Simulation summary

According to transition-state theory on optB88-vdW//r²SCAN+rVV10 (no better than guessing on published processes), the initial uptake of tricarbonyl(trimethylenemethane)ruthenium after the inhibitor 1,2,4-triazole (100 Pa; a layer with a one-molecule gap in each cell wherever it stays) on adsorbate-free Ru(0001) against model SiOCH (methylated a-SiO2, 2.8 Si-bound CH3 and 1.4 OH per square nanometre) (precursor at 10 Pa) (remark: r2SCAN+rVV10 missed its lab check on sticking probabilities; first steps on ideal surfaces, not a film's selectivity; one patch of a glass that a learned potential made; the slab may have a lower form; this approach missed its lab check on selectivity; uptake on Ru(0001) is rough; uptake on SiOCH may be too low) has a decadic logarithm of the uptake rate ratio r(Ru(0001))/r(SiOCH) at 150 °C of 8.2.